Simulation summary

## CHC* → C2* + H* on Ni/Si-terminated NiSi(111)
r²SCAN+rVV10//rev-vdW-DF2 results
remark: not checked against measurements
reaction energy for separately adsorbed reactants and products: -0.16 eV